Calculations on an atomically thin sheet of TiSSe with PBEsol yield a mean nearest-neighbour (NN) spacing of 2.435 Å, a height difference Δz between the highest and lowest atoms of 3.192 Å, a lattice parameter a of 3.404 Å, a unit-cell parameter b of 17.71 Å and an avg. NN distance at the Ti site (6 neighbors) of 2.468 Å.

With PBEsol, we obtain for RbCl (space group Pm-3m) (+3.6% uniaxial strain along [110], other dimensions held) a mean nearest-neighbour (NN) spacing of 3.367 Å, a minimum first-shell distance around Cl of 3.367 Å and a maximum distance from Cl to its first-shell neighbors of 3.448 Å.

With PBE, we obtain for In₅AlSb₆ (space group Cm) (+1.5% [010] uniaxial strain, lateral dimensions fixed) a mean nearest-neighbour (NN) spacing of 2.825 Å, a minimum first-shell distance around Sb of 2.726 Å and a maximum distance from Sb to its first-shell neighbors of 2.916 Å.

With r²SCAN, we obtain for ordered Ta₀.₃₇₅Nb₀.₆₂₅N (space group P3m1) (+1.5% [0001] uniaxial strain, lateral dimensions fixed) a mean nearest-neighbour (NN) spacing of 2.240 Å, a minimum first-shell distance around N of 2.235 Å and a maximum distance from N to its first-shell neighbors of 2.254 Å.

With r²SCAN, we obtain for AlB2-type MoB₂ (shear strain of +2.25% between the [0001] and [11-20] directions) a mean nearest-neighbour (NN) spacing of 1.958 Å, a minimum first-shell distance around B of 1.743 Å and a maximum distance from B to its first-shell neighbors of 1.744 Å.

Calculations on an atomically thin sheet of ordered Zn₀.₅Hg₀.₅Br₂ (in-plane εxx = εyy = +2.4%) with PBEsol yield a mean nearest-neighbour (NN) spacing of 2.662 Å, a height difference Δz between the highest and lowest atoms of 2.991 Å, a minimum first-shell distance around Zn of 2.610 Å and a maximum distance from Zn to its first-shell neighbors of 2.665 Å.

Calculations on ordered MoSe₀.₂₅S₁.₇₅ (space group Cm) ((001) in-plane biaxial strain of +2.25%, no out-of-plane cell relaxation) with PBE+D3(BJ) yield a mean nearest-neighbour (NN) spacing of 2.410 Å, a minimum first-shell distance around Se of 2.525 Å and a maximum distance from Se to its first-shell neighbors of 2.534 Å.

Calculations on an atomically thin sheet of SnPtS₂Se₂ (in-plane εxx = εyy = +1.2%) with PBE yield a mean nearest-neighbour (NN) spacing of 2.498 Å, a height difference Δz between the highest and lowest atoms of 2.879 Å, a minimum first-shell distance around Se of 2.522 Å and a maximum distance from Se to its first-shell neighbors of 2.726 Å.

Calculations on an atomically thin sheet of Ta₂PdS₆ (in-plane εxx = εyy = +0.8%) with LDA yield a mean nearest-neighbour (NN) spacing of 2.383 Å, a height difference Δz between the highest and lowest atoms of 3.616 Å, a minimum first-shell distance around S of 2.317 Å and a maximum distance from S to its first-shell neighbors of 2.578 Å.

Calculations on ordered Ge₁.₅Si₁.₅N₄ (space group P-6) ((0001) in-plane biaxial strain of +3%, no out-of-plane cell relaxation) with PBEsol yield a mean nearest-neighbour (NN) spacing of 1.798 Å, a minimum first-shell distance around Ge of 1.847 Å and a maximum distance from Ge to its first-shell neighbors of 1.901 Å.

Calculations on InBiGaAlSb₄ (space group Aem2) ((100) in-plane biaxial strain of -3%, no out-of-plane cell relaxation) with r²SCAN yield a mean nearest-neighbour (NN) spacing of 2.697 Å, a minimum first-shell distance around Ga of 2.633 Å and a maximum distance from Ga to its first-shell neighbors of 2.652 Å.

Calculations on TiV₂NbO₈ (space group Pm) (shear strain of +2.25% between the [010] and [100] directions) with PBE yield a mean nearest-neighbour (NN) spacing of 1.861 Å.